Relaxed structures from a DFT study of Na on Zn's site at the threading mixed (a+c) dislocation in ZnO (P63mc)

They can include metastable forms and reference structures, such as a clean host or a free molecule. Learned potentials proposed many of the starting structures, and made any amorphous part.

The defect in the dipole's cell (NaO336Zn335, net moment 1 μB), relaxed in r2SCAN:
672
Lattice="19.4025 -19.5811 2.2742 19.1206 19.5811 -3.3933 0 0 10.4225" pbc="T T T"
O 21.902 9.295 -1.951
O 17.098 12.104 -2.009
O 23.554 12.123 -1.983
O 15.594 14.991 -1.958
O 20.346 12.102 -1.924
O 18.888 14.913 -1.823
O 22.13 14.926 -1.816
Zn 28.381 7.488 -1.74
Zn 13.814 10.284 -1.66
Zn 26.736 10.249 -1.601
O 17.649 17.718 -1.613
O 20.865 17.713 -1.608
Zn 15.414 7.351 -1.511
Zn 15.459 13.068 -1.463
Zn 25.174 7.481 -1.403
Zn 17.023 10.207 -1.423
Zn 23.522 10.257 -1.377
Zn 25.183 13.059 -1.399
Zn 26.918 4.74 -1.32
Zn 18.702 7.414 -1.304
Zn 21.965 7.451 -1.267
Zn 20.284 10.225 -1.322
Zn 18.713 13.014 -1.299
Zn 21.96 13.039 -1.279
Zn 17.247 15.819 -1.184
Zn 20.531 4.662 -1.094
Zn 23.763 4.675 -1.125
Zn 20.512 15.823 -1.127
Zn 35.778 0.902 -0.985
Zn 28.906 2.068 -1.015
Zn 32.703 1.04 -0.941
Zn 25.766 1.911 -0.882
Zn 19.266 18.618 -0.896
Zn 19.364 1.902 -0.815
Zn 22.567 1.898 -0.819
O 32.97 4.84 -0.774
Zn 30.627 -0.517 -0.709
Zn 21.33 -0.891 -0.481
Zn 24.525 -0.89 -0.503
Zn 27.688 -0.839 -0.505
O 8.454 1.942 -0.518
O 11.655 1.887 -0.532
Zn 34.562 3.8 -0.47
O 7.22 4.707 -0.291
Zn 26.581 -3.672 -0.161
Zn 13.011 0.558 -0.215
O 31.691 -4.404 -0.126
O 10.553 4.625 -0.126
O 9.028 7.477 -0.085
Zn 29.869 -3.545 0.037
Zn 3.652 0.915 0.025
Zn 6.849 0.932 0.009
Zn 10.029 0.878 -0.001
Na 31.606 3.294 -0.003
Zn 17.032 -3.745 0.147
O 29.923 4.751 0.101
O 10.694 10.317 0.058
Zn 28.381 -6.433 0.157
Zn 5.583 3.735 0.24
O 12.307 7.385 0.17
O 28.291 7.522 0.224
Zn 8.833 3.715 0.305
O 13.868 10.304 0.337
O 13.96 4.405 0.355
Zn 7.36 6.541 0.432
O 26.667 10.292 0.367
Zn 31.615 -6.329 0.469
Zn 12.127 3.571 0.516
O 15.475 7.36 0.489
O 15.504 13.107 0.526
O 12.337 -4.73 0.633
O 26.889 4.696 0.642
Zn 10.594 6.468 0.603
Zn 29.97 6.593 0.633
O 25.14 7.478 0.566
O 17.058 10.227 0.565
O 23.489 10.279 0.596
O 25.121 13.114 0.575
Zn 15.58 -6.58 0.677
O 33.828 -1.738 0.678
O 18.728 7.402 0.682
O 21.963 7.441 0.709
O 20.285 10.239 0.658
O 18.721 13.052 0.685
O 21.933 13.079 0.699
O 10.737 -7.49 0.8
O 17.258 4.55 0.781
O 23.767 4.639 0.85
Zn 12.23 9.278 0.796
Zn 28.342 9.377 0.824
O 17.263 15.88 0.806
Zn 33.325 -3.657 0.879
O 20.547 4.619 0.891
Zn 13.826 6.325 0.939
O 20.49 15.879 0.856
Zn 14.043 -3.941 1.037
O 35.762 0.985 1
O 32.573 1.299 1.025
O 28.968 1.941 0.958
Zn 13.796 12.195 0.964
O 25.8 1.847 1.1
Zn 26.8 6.589 1.112
Zn 15.399 9.263 1.074
Zn 25.131 9.348 1.144
O 19.23 18.682 1.083
O 7.589 -7.472 1.193
Zn 12.418 -6.594 1.216
O 9.292 -4.687 1.211
O 30.612 -0.588 1.245
O 16.172 1.722 1.188
O 19.384 1.83 1.171
O 22.594 1.843 1.164
Zn 28.553 3.835 1.196
Zn 17.068 12.099 1.209
Zn 15.563 14.944 1.246
Zn 17.081 6.471 1.259
Zn 23.596 6.534 1.339
Zn 18.66 9.294 1.256
Zn 21.914 9.322 1.283
Zn 20.335 12.1 1.306
Zn 23.566 12.128 1.255
Zn 10.82 -9.343 1.403
Zn 35.491 -0.935 1.407
Zn 15.587 3.627 1.36
Zn 20.356 6.521 1.384
Zn 18.871 14.885 1.4
Zn 22.117 14.905 1.416
O 6.195 -4.637 1.474
O 11.332 -1.948 1.516
O 21.35 -0.962 1.503
O 24.554 -0.959 1.477
O 27.713 -0.927 1.466
Zn 25.397 3.74 1.506
O 34.46 3.869 1.502
O 14.932 -1.364 1.559
O 18.13 -1.018 1.562
Zn 32.498 -0.674 1.619
Zn 18.909 3.726 1.561
Zn 22.178 3.735 1.593
Zn 17.632 17.661 1.615
Zn 20.844 17.676 1.62
Zn 9.248 -6.573 1.706
O 4.958 -1.834 1.75
O 8.163 -1.822 1.657
O 12.969 0.587 1.74
Zn 10.942 -3.836 1.762
O 23.358 -3.753 1.788
O 26.624 -3.751 1.831
Zn 27.457 1.005 1.818
Zn 30.669 1.431 1.827
Zn 34.233 1.95 1.801
O 20.139 -3.759 1.864
Zn 17.828 0.907 1.931
Zn 21.003 0.945 1.906
Zn 24.218 0.95 1.875
O 20.136 -14.893 2.024
O 23.353 -14.883 1.952
O 21.903 -6.548 2.032
O 25.148 -6.539 2.009
O 29.955 -3.657 2.044
O 3.67 0.959 2.006
O 6.875 0.984 1.989
O 10.047 0.954 1.971
O 21.891 -12.117 2.105
O 25.143 -12.097 2.079
O 23.565 -9.328 2.097
O 26.831 -9.301 2.142
O 28.421 -6.479 2.146
O 16.97 -3.877 2.108
Zn 7.818 -3.712 2.09
Zn 14.853 0.638 2.11
O 16.99 -14.841 2.21
O 20.334 -9.345 2.202
O 18.693 -6.589 2.223
Zn 4.623 -3.722 2.231
Zn 22.966 -1.855 2.218
Zn 26.162 -1.847 2.218
Zn 29.381 -1.741 2.198
O 31.199 3.733 2.169
O 5.603 3.782 2.225
Zn 19.856 -18.7 2.338
O 18.678 -12.096 2.27
Zn 19.771 -1.859 2.277
Zn 13.056 -1.463 2.34
Zn 9.826 -0.973 2.345
O 8.874 3.782 2.296
Zn 16.591 -1.968 2.375
Zn 6.581 -0.92 2.428
Zn 32.878 4.65 2.395
O 7.381 6.58 2.415
Zn 21.763 -15.878 2.539
O 17.109 -9.324 2.472
O 31.677 -6.331 2.473
Zn 21.769 -4.649 2.528
Zn 24.988 -4.633 2.502
Zn 3.356 -0.938 2.475
O 12.209 3.675 2.52
O 15.465 -12.056 2.591
O 15.487 -6.536 2.642
Zn 28.279 -4.555 2.625
O 10.635 6.504 2.592
O 29.834 6.542 2.605
Zn 18.578 -15.901 2.655
Zn 23.527 -13.056 2.672
Zn 25.197 -10.235 2.731
Zn 23.535 -7.446 2.676
Zn 26.777 -7.408 2.718
Zn 18.633 -4.693 2.707
Zn 11.731 1.74 2.687
Zn 2.07 1.854 2.728
Zn 5.277 1.884 2.701
Zn 8.488 1.875 2.714
Zn 20.309 -13.078 2.762
Zn 21.974 -10.269 2.766
Zn 28.437 -10.228 2.836
Zn 20.346 -7.475 2.79
O 12.273 9.281 2.793
O 28.255 9.326 2.793
Zn 18.768 -10.261 2.95
O 13.91 -9.29 2.891
Zn 30.028 -7.359 2.919
O 13.843 -3.66 2.887
O 33.4 -3.58 2.886
Zn 7.231 4.676 2.934
O 13.88 6.323 2.943
Zn 17.117 -13.042 2.984
O 13.852 12.19 2.965
O 12.289 -12.023 3.093
Zn 17.161 -7.466 3.082
Zn 31.584 -4.41 3.056
Zn 10.532 4.58 3.085
O 26.702 6.513 3.084
Zn 9.001 7.47 3.134
O 15.441 9.244 3.071
O 25.081 9.311 3.114
O 12.325 -6.496 3.184
Zn 15.504 -4.65 3.192
O 28.346 3.684 3.167
O 17.114 6.431 3.249
O 18.677 9.274 3.24
O 17.099 12.102 3.2
O 23.552 12.124 3.228
O 15.599 14.986 3.248
Zn 15.581 -10.243 3.293
Zn 30.013 4.732 3.316
O 23.545 6.477 3.315
O 21.899 9.296 3.26
Zn 10.65 10.323 3.272
O 20.345 12.103 3.287
Zn 13.953 -13.022 3.427
O 10.721 -9.266 3.368
O 35.45 -0.867 3.386
O 15.65 3.548 3.367
O 20.348 6.476 3.365
Zn 12.24 7.373 3.378
O 18.888 14.914 3.389
O 22.13 14.926 3.395
Zn 14.001 -7.455 3.547
O 25.299 3.648 3.481
Zn 13.844 4.401 3.535
Zn 28.355 7.499 3.469
O 32.406 -0.619 3.579
O 18.914 3.658 3.552
O 22.135 3.66 3.575
Zn 13.814 10.282 3.552
Zn 26.729 10.255 3.609
O 17.645 17.72 3.602
O 20.865 17.713 3.603
O 9.156 -6.494 3.673
O 10.8 -3.696 3.726
Zn 15.413 7.35 3.7
Zn 15.46 13.066 3.745
Zn 12.403 -10.202 3.756
O 27.385 0.903 3.809
O 30.639 1.381 3.791
O 34.221 2.063 3.774
Zn 25.162 7.483 3.807
Zn 17.023 10.206 3.788
Zn 23.518 10.259 3.834
Zn 25.18 13.061 3.812
Zn 12.508 -4.665 3.882
Zn 33.818 -1.873 3.897
O 17.788 0.834 3.909
O 20.96 0.867 3.887
O 24.156 0.863 3.858
Zn 26.892 4.738 3.889
Zn 18.699 7.415 3.907
Zn 21.959 7.453 3.943
Zn 20.281 10.226 3.889
Zn 18.712 13.015 3.912
Zn 21.959 13.039 3.932
Zn 10.836 -7.439 4.047
Zn 17.217 4.603 3.99
Zn 17.245 15.82 4.027
O 7.727 -3.63 4.062
O 14.775 0.584 4.07
Zn 20.525 4.662 4.117
Zn 23.746 4.678 4.086
Zn 20.512 15.823 4.084
O 4.568 -3.659 4.208
O 22.923 -1.924 4.197
O 26.128 -1.923 4.198
O 29.319 -1.872 4.187
Zn 35.749 0.898 4.233
Zn 28.894 2.109 4.235
O 19.857 -18.643 4.321
O 19.722 -1.933 4.256
O 12.967 -1.322 4.305
O 9.733 -0.878 4.332
Zn 32.57 1.25 4.302
Zn 25.765 1.91 4.325
Zn 19.265 18.617 4.314
Zn 7.633 -7.457 4.437
O 16.591 -2.096 4.352
O 6.509 -0.845 4.409
Zn 16.157 1.855 4.398
Zn 19.364 1.902 4.396
Zn 22.567 1.898 4.391
O 32.837 4.752 4.419
O 21.76 -15.831 4.519
Zn 9.326 -4.712 4.459
O 21.713 -4.692 4.503
O 24.963 -4.671 4.486
O 3.305 -0.875 4.455
Zn 30.643 -0.515 4.503
O 18.54 -15.836 4.633
O 28.293 -4.597 4.624
O 20.29 -13.041 4.737
O 23.529 -13.021 4.651
O 21.951 -10.251 4.741
O 25.202 -10.217 4.712
O 23.514 -7.454 4.653
O 26.793 -7.413 4.705
O 18.538 -4.754 4.674
Zn 6.193 -4.656 4.713
Zn 21.331 -0.893 4.731
Zn 24.528 -0.894 4.708
Zn 27.695 -0.847 4.701
O 2.023 1.908 4.706
O 5.235 1.939 4.681
O 8.452 1.943 4.694
O 11.654 1.887 4.679
Zn 34.542 3.783 4.678
O 28.467 -10.212 4.826
O 20.289 -7.487 4.76
Zn 11.251 -2.069 4.758
Zn 14.898 -1.293 4.791
Zn 18.113 -0.911 4.785
O 18.719 -10.251 4.919
O 30.082 -7.362 4.92
Zn 8.126 -1.873 4.887
O 7.217 4.707 4.921
O 17.078 -13.006 4.955
O 17.07 -7.505 5.049
Zn 23.336 -3.69 5.015
Zn 4.931 -1.87 4.98
Zn 13.011 0.558 4.996
Zn 18.28 -17.737 5.085
O 15.348 -4.765 5.146
O 31.691 -4.411 5.085
Zn 20.14 -3.681 5.096
Zn 26.58 -3.674 5.052
O 10.552 4.624 5.085
O 9.027 7.477 5.127
Zn 23.382 -14.914 5.185
Zn 25.131 -6.49 5.24
Zn 3.648 0.916 5.236
Zn 6.847 0.933 5.221
Zn 10.028 0.878 5.21
Zn 20.175 -14.932 5.262
Zn 21.923 -12.124 5.342
Zn 25.147 -12.1 5.309
O 15.5 -10.262 5.261
Zn 23.573 -9.303 5.331
Zn 21.911 -6.498 5.268
Zn 29.87 -3.55 5.251
O 29.864 4.794 5.262
O 10.693 10.317 5.269
O 13.858 -13.021 5.404
Zn 20.37 -9.325 5.443
Zn 26.813 -9.28 5.368
Zn 28.38 -6.435 5.369
Zn 17.032 -3.745 5.359
O 12.306 7.385 5.381
O 28.264 7.541 5.435
Zn 17.02 -14.895 5.456
Zn 18.736 -12.12 5.508
O 13.893 -7.506 5.511
Zn 18.732 -6.54 5.467
Zn 5.58 3.735 5.451
Zn 8.832 3.715 5.516
O 13.867 10.302 5.548
Zn 31.587 4.031 5.642
O 13.959 4.404 5.566
Zn 7.359 6.541 5.643
O 26.659 10.3 5.578
O 12.306 -10.243 5.722
Zn 17.175 -9.346 5.714
Zn 31.614 -6.334 5.681
Zn 12.127 3.571 5.728
O 15.474 7.359 5.7
O 15.508 13.095 5.735
Zn 15.554 -12.135 5.826
O 12.338 -4.727 5.845
Zn 10.593 6.467 5.815
O 25.127 7.483 5.776
O 17.058 10.223 5.776
O 23.485 10.282 5.807
O 25.119 13.117 5.786
Zn 15.579 -6.578 5.888
O 33.829 -1.751 5.896
O 26.877 4.705 5.859
Zn 29.945 6.656 5.854
O 18.726 7.401 5.893
O 21.958 7.442 5.921
O 20.283 10.24 5.869
O 18.721 13.05 5.896
O 21.932 13.08 5.91
O 10.735 -7.483 6.012
O 17.256 4.549 5.993
Zn 12.229 9.277 6.008
Zn 28.334 9.395 6.04
O 17.263 15.878 6.018
Zn 14.002 -9.35 6.136
Zn 33.329 -3.669 6.084
O 20.544 4.619 6.103
O 23.759 4.642 6.062
O 20.491 15.878 6.067
O 35.764 0.989 6.217
O 28.983 1.992 6.209
Zn 13.825 6.324 6.151
Zn 13.795 12.193 6.174
Zn 12.397 -12.086 6.329
Zn 14.044 -3.936 6.25
O 32.596 1.308 6.269
O 25.804 1.851 6.309
Zn 26.783 6.6 6.327
Zn 15.399 9.262 6.286
O 19.231 18.68 6.294
O 7.586 -7.467 6.403
Zn 12.418 -6.591 6.427
O 9.291 -4.684 6.423
O 16.173 1.721 6.399
O 19.385 1.83 6.383
O 22.596 1.843 6.375
Zn 28.526 3.87 6.443
Zn 25.126 9.352 6.356
Zn 17.072 12.092 6.421
O 30.597 -0.534 6.451
Zn 17.079 6.47 6.47
Zn 18.66 9.292 6.468
Zn 21.912 9.323 6.495
Zn 20.336 12.1 6.517
Zn 23.565 12.13 6.467
Zn 15.574 14.924 6.461
Zn 10.811 -9.334 6.615
Zn 35.487 -0.928 6.621
Zn 15.586 3.626 6.572
O 34.503 3.89 6.647
Zn 20.353 6.52 6.596
Zn 23.588 6.536 6.554
Zn 18.873 14.883 6.611
Zn 22.118 14.906 6.628
O 6.195 -4.635 6.684
O 11.331 -1.946 6.728
O 21.351 -0.963 6.714
O 24.556 -0.958 6.689
O 27.716 -0.928 6.671
Zn 25.383 3.739 6.712
O 14.931 -1.367 6.77
O 18.13 -1.02 6.774
Zn 32.482 -0.674 6.785
Zn 18.907 3.725 6.773
Zn 22.172 3.733 6.805
Zn 17.634 17.66 6.824
Zn 20.845 17.675 6.831
Zn 9.245 -6.569 6.917
O 8.163 -1.821 6.868
Zn 10.942 -3.835 6.973
O 23.359 -3.753 6.999
O 26.625 -3.748 7.044
O 4.957 -1.834 6.961
O 12.969 0.587 6.951
Zn 27.467 1 7.004
Zn 34.248 1.986 7.013
O 18.227 -17.675 7.061
O 20.139 -3.76 7.075
Zn 17.828 0.906 7.142
Zn 21.004 0.944 7.117
Zn 24.222 0.951 7.085
Zn 30.738 1.544 7.057
O 20.125 -14.894 7.235
O 23.349 -14.884 7.163
O 21.903 -6.548 7.244
O 25.148 -6.538 7.22
O 3.671 0.958 7.217
O 6.875 0.984 7.2
O 10.047 0.955 7.182
O 21.891 -12.118 7.316
O 25.142 -12.097 7.291
O 23.565 -9.327 7.308
O 16.969 -3.879 7.319
Zn 7.817 -3.711 7.301
O 29.961 -3.644 7.256
Zn 14.854 0.636 7.32
O 16.964 -14.83 7.423
O 20.335 -9.345 7.413
O 26.832 -9.3 7.354
O 18.691 -6.592 7.434
O 28.422 -6.473 7.358
Zn 4.622 -3.721 7.442
Zn 22.967 -1.854 7.428
Zn 26.167 -1.844 7.431
Zn 29.398 -1.718 7.403
O 5.605 3.782 7.436
Zn 19.844 -18.696 7.549
O 18.679 -12.097 7.477
Zn 19.771 -1.86 7.488
O 31.379 3.688 7.477
O 8.875 3.782 7.507
Zn 16.59 -1.97 7.586
Zn 13.055 -1.461 7.552
Zn 9.825 -0.972 7.556
Zn 6.581 -0.919 7.639
O 7.382 6.58 7.626
Zn 21.755 -15.877 7.748
O 17.107 -9.332 7.682
O 31.675 -6.333 7.685
Zn 21.77 -4.648 7.739
Zn 24.989 -4.631 7.713
Zn 3.355 -0.938 7.685
O 12.21 3.676 7.732
O 15.471 -12.078 7.795
Zn 28.285 -4.547 7.835
Zn 33.086 4.697 7.761
O 10.636 6.505 7.803
O 29.868 6.527 7.821
Zn 18.56 -15.897 7.859
Zn 23.527 -13.057 7.883
Zn 25.197 -10.235 7.942
Zn 23.536 -7.445 7.887
Zn 26.779 -7.405 7.929
O 15.486 -6.542 7.853
Zn 18.632 -4.695 7.918
Zn 11.731 1.741 7.899
Zn 2.072 1.855 7.939
Zn 5.278 1.885 7.912
Zn 8.489 1.875 7.925
Zn 20.309 -13.078 7.972
Zn 21.975 -10.269 7.978
Zn 28.436 -10.228 8.048
Zn 20.347 -7.476 8.001
O 12.273 9.282 8.004
O 28.262 9.316 8.006
O 13.912 -9.3 8.102
Zn 30.027 -7.359 8.131
O 13.844 -3.662 8.102
O 33.412 -3.614 8.089
Zn 7.232 4.676 8.145
Zn 17.134 -13.042 8.211
Zn 18.771 -10.262 8.16
O 13.881 6.324 8.155
O 13.852 12.192 8.176
O 12.285 -12.033 8.294
Zn 17.16 -7.473 8.292
Zn 31.585 -4.411 8.266
Zn 10.533 4.581 8.296
O 26.719 6.514 8.296
Zn 9.002 7.471 8.345
O 15.441 9.245 8.283
O 25.086 9.309 8.326
O 12.328 -6.5 8.395
Zn 15.504 -4.655 8.404
O 28.437 3.732 8.418
Zn 15.582 -10.253 8.502
O 17.116 6.432 8.461
O 23.554 6.477 8.529
O 18.677 9.275 8.452
Zn 10.65 10.324 8.484
Zn 13.964 -13.005 8.591
O 10.725 -9.271 8.581
O 35.445 -0.868 8.602
O 15.651 3.549 8.579
Zn 30.13 4.74 8.574
O 20.351 6.476 8.577
Zn 12.241 7.374 8.589
O 25.326 3.653 8.688
Zn 13.844 4.402 8.747
Zn 14.002 -7.463 8.757
O 32.385 -0.727 8.754
O 18.918 3.659 8.764
O 22.145 3.663 8.787
O 9.158 -6.495 8.885
O 10.802 -3.697 8.937
Zn 12.406 -10.207 8.97
O 27.379 0.904 8.997
O 30.695 1.369 9.04
O 34.24 2.07 8.994
Zn 12.508 -4.669 9.093
Zn 33.838 -1.926 9.096
O 17.789 0.835 9.12
O 20.96 0.868 9.097
O 24.158 0.868 9.068
Zn 17.22 4.603 9.201
Zn 10.837 -7.441 9.258
O 7.728 -3.63 9.273
O 14.775 0.583 9.281
O 4.568 -3.658 9.42
O 22.922 -1.922 9.408
O 26.126 -1.919 9.41
O 29.305 -1.871 9.393
O 19.862 -18.645 9.53
O 19.722 -1.932 9.466
O 12.968 -1.322 9.516
O 9.734 -0.879 9.543
O 16.592 -2.096 9.563
O 6.51 -0.845 9.62
Zn 16.156 1.855 9.609
O 21.767 -15.832 9.728
Zn 7.631 -7.45 9.65
Zn 9.327 -4.712 9.671
O 21.714 -4.691 9.715
O 24.964 -4.67 9.697
O 3.305 -0.875 9.666
O 18.558 -15.835 9.836
O 28.294 -4.595 9.834
O 20.292 -13.039 9.947
O 23.531 -13.02 9.862
O 25.203 -10.217 9.923
O 23.515 -7.453 9.864
O 26.794 -7.412 9.916
O 18.539 -4.752 9.885
Zn 6.193 -4.654 9.925
O 2.03 1.908 9.917
O 5.238 1.939 9.892
O 21.953 -10.25 9.952
O 28.468 -10.212 10.037
O 20.29 -7.486 9.971
Zn 11.251 -2.07 9.969
Zn 14.898 -1.293 10.003
Zn 18.113 -0.91 9.997
O 18.722 -10.248 10.129
O 30.083 -7.36 10.132
Zn 8.127 -1.873 10.098
O 17.083 -12.997 10.176
Zn 23.337 -3.688 10.226
Zn 4.931 -1.87 10.191
Zn 18.287 -17.734 10.289
O 17.073 -7.503 10.259
Zn 20.141 -3.68 10.307
Zn 23.386 -14.914 10.396
O 15.349 -4.766 10.358
Zn 20.186 -14.93 10.474
Zn 25.148 -12.099 10.521
O 15.505 -10.255 10.467
Zn 23.574 -9.302 10.543
Zn 21.912 -6.496 10.479
Zn 25.132 -6.488 10.451
O 13.871 -13.008 10.551
Zn 21.925 -12.122 10.554
Zn 26.813 -9.279 10.579
Zn 17.051 -14.893 10.667
Zn 18.743 -12.114 10.726
Zn 20.373 -9.323 10.655
O 13.893 -7.507 10.721
Zn 18.733 -6.538 10.678
O 12.314 -10.255 10.934
Zn 17.179 -9.343 10.927
Zn 15.553 -12.124 11.05
Zn 14.005 -9.35 11.349
Zn 12.439 -12.1 11.556
O 18.247 -17.674 12.266
